First-principles data

LuScTa₂O₈ [P2, No. 3] by PBEsol => bulk modulus 161 GPa
Mg₂Ge₃O₈ [P6₃mc, No. 186] by HSE06 => calculated widest gap near the Fermi level 4.800 eV, calculated gap between filled and empty levels 4.800 eV
Ga2Al3PAs4 [R3m] by r²SCAN+rVV10 (remark: doubtful) => electron effective mass 0.16 m_e
CuAlSe₂(101) [P4₂/m, No. 84], 8.3 Å thick film by GW (G0W0@PBEsol) => calculated smallest direct gap 3.838 eV [observed: bulk CuAlSe2 (I-42d): band gap 2.6 eV]
IrPTe [Pmn2₁, No. 31] by SOGGA (remark: doubtful) => static dielectric constant 23
K₂LiScCl₆ [I4/m, No. 87], point defect Tl_K, 1-in-10 replacement by SCAN+rVV10 (remark: doubtful: it includes the strain energy of another functional's geometry) => substitution energy 2.3 eV
InAl2P2Sb [P3m1], (11-20) surface, 4.1 Å film by r2SCAN => electron affinity 3.6 eV
Cu2FeSiS4 [Pmn21], B substituting for Si, 1 in 4 by HSE06 (remark: doubtful) => calculated widest gap near the Fermi level 0.927 eV
YHf₂Zr₃N₆(100) [C2/m, No. 12], 13.7 Å thick film by r2SCAN => mean distance to the nearest neighbour 2.225 Å, distance between the film's outermost nuclei 11.67 Å, shortest distance between two atoms 2.101 Å
Ga3AlP3As [Pmm2], (100) surface, 9.7 Å film by PET-OMat-S+D3(BJ) (machine-learned potential) => surface energy 1.0 J/m2
Ti₃AuAl₂ [P4/mmm, No. 123], neutral point defect Hᵢ, 24-atom cell, μ_i = μ_i(pure element) by r2SCAN => formation energy -0.1 eV
Pb5Se3Te2 [Immm], neutral Pb vacancy (site 3 of 3), 30-atom cell by HSE06 => calculated widest gap near the Fermi level 0.958 eV, calculated gap between filled and empty levels 0.000 eV